We ran DFT (PBE) on ZnO (sheared by +1.8% between the [0001] and [112̄0] axes) and found that its lowest q = 0 optical phonon frequency ν_opt (minus sign if imaginary) is 91.72 cm-1.
We ran GFN1-xTB (tight binding) on hexagonal SnGe (No. 186) and found that its lowest q = 0 optical phonon frequency ν_opt (minus sign if imaginary) is 27.42 cm-1.